cubic TaMn₄Ir [F4̄3m] | r2SCAN | n(Ta 5d) per atom summed over filled states 4.1 | occupied Ta 5d band centre relative to E_F -2.56 eV | n(Mn 3d) per atom summed over filled states 5.8 | occupied Mn 3d band centre relative to E_F -2.58 eV | n(Ir 5d) per atom summed over filled states 8.0 | occupied Ir 5d band centre relative to E_F -3.11 eV
hexagonal Nb₂Co₃Si [P6₃/mmc] | r2SCAN | n(Nb 4d) per atom summed over filled states 4.3 | occupied Nb 4d band centre relative to E_F -2.68 eV | n(Co 3d) per atom summed over filled states 7.9 | occupied Co 3d band centre relative to E_F -2.12 eV | n(Si 3p) per atom summed over filled states 3.0 | occupied Si 3p band centre relative to E_F -4.32 eV
hexagonal Ce₃Al [P6₃/mmc] | r2SCAN | n(Ce 5d) per atom summed over filled states 2.4 | occupied Ce 5d band centre relative to E_F -1.33 eV | n(Ce 4f) per atom summed over filled states 1.1 | occupied Ce 4f band centre relative to E_F -0.42 eV | n(Al 3p) per atom summed over filled states 1.8 | occupied Al 3p band centre relative to E_F -1.47 eV
monoclinic AgSn₅Te₆ [C2/m] | r2SCAN+rVV10 | n(Ag 4d) per atom summed over filled states 9.9 | occupied Ag 4d band centre relative to E_F -4.12 eV | n(Sn 5s) per atom summed over filled states 1.8 | occupied Sn 5s band centre relative to E_F -6.29 eV | n(Sn 5p) per atom summed over filled states 2.0 | n(Te 5s) per atom summed over filled states 1.8
monoclinic PtAg₂Zn₆ [C2/c] | r2SCAN | n(Pt 5d) per atom summed over filled states 9.4 | occupied Pt 5d band centre relative to E_F -3.75 eV | n(Ag 4d) per atom summed over filled states 9.9 | occupied Ag 4d band centre relative to E_F -5.66 eV | n(Zn 3d) per atom summed over filled states 10 | occupied Zn 3d band centre relative to E_F -7.92 eV
triclinic C₂₂H₁₈Cr₂HgO₁₀ [P1̄] | r2SCAN+rVV10 | n(C 2p) per atom summed over filled states 2.6 | C 2p-band center vs. VBM (occupied states) -5.32 eV | n(O 2p) per atom summed over filled states 4.5 | O 2p-band center vs. VBM (occupied states) -5.26 eV
BaNiSn [Pnma] | r2SCAN | n(Sn 5p) per atom summed over filled states 3.6 | occupied Sn 5p band centre relative to E_F -2.10 eV
monoclinic KAuI₂Br₂ [P2₁/c] | r2SCAN+rVV10 | n(K 3p) per atom summed over filled states 6.0 | K 3p-band center vs. VBM (occupied states) -12.78 eV | n(Au 5d) per atom summed over filled states 9.3 | Au 5d-band center vs. VBM (occupied states) -4.03 eV | n(I 5p) per atom summed over filled states 5.3 | I 5p-band center vs. VBM (occupied states) -1.47 eV
orthorhombic LaAgGa [Pmma] | r2SCAN | n(Ga 4s) per atom summed over filled states 1.1 | occupied Ga 4s band centre relative to E_F -6.49 eV | n(Ga 4p) per atom summed over filled states 2.2 | occupied Ga 4p band centre relative to E_F -2.14 eV
cubic LaScGaAl [F4̄3m] | r2SCAN | n(Ga 4s) per atom summed over filled states 1.2 | occupied Ga 4s band centre relative to E_F -6.16 eV | n(Ga 4p) per atom summed over filled states 2.1 | occupied Ga 4p band centre relative to E_F -2.13 eV | n(Al 3p) per atom summed over filled states 2.1 | occupied Al 3p band centre relative to E_F -2.00 eV
cubic Zn₄B₆O₁₂Te [I4̄3m] | r2SCAN | n(Zn 3d) per atom summed over filled states 10 | Zn 3d-band center vs. VBM (occupied states) -4.68 eV | n(B 2p) per atom summed over filled states 1.1 | B 2p-band center vs. VBM (occupied states) -6.39 eV | n(O 2p) per atom summed over filled states 5.0 | O 2p-band center vs. VBM (occupied states) -3.85 eV
orthorhombic SrSn₂Se₄ [I222] | r2SCAN+rVV10 | n(Sn 5s) per atom summed over filled states 1.6 | Sn 5s-band center vs. VBM (occupied states) -6.73 eV | n(Sn 5p) per atom summed over filled states 1.9 | n(Se 4p) per atom summed over filled states 4.7 | Se 4p-band center vs. VBM (occupied states) -2.46 eV
monoclinic C₁₁H₂₂N₂S₄ [P2₁] | r2SCAN+rVV10 | n(S 3p) per atom summed over filled states 4.1 | S 3p-band center vs. VBM (occupied states) -2.18 eV
monoclinic Ra₂Mg₃H₁₀ [C2/m] | r2SCAN | n(H 1s) per atom summed over filled states 1.7 | H 1s-band center vs. VBM (occupied states) -1.72 eV
monoclinic BiSc₆Se₃ [P2₁/m] | r2SCAN | n(Se 4p) per atom summed over filled states 4.7 | occupied Se 4p band centre relative to E_F -5.09 eV
monoclinic UPu₂F₈ [C2/m] | r2SCAN+U | n(Pu 5f) per atom summed over filled states 5.6 | occupied Pu 5f band centre relative to E_F -1.45 eV | n(F 2p) per atom summed over filled states 5.5 | occupied F 2p band centre relative to E_F -7.83 eV